We ran GGA-PBEsol on a sheet of CrCl3 (on the lattice of CrBr3) and found that its mean distance to the nearest neighbour is 2.365 Å, its height between the outermost atoms is 2.555 Å and its mean distance from the Cl site to its 2 nearest neighbours is 2.365 Å.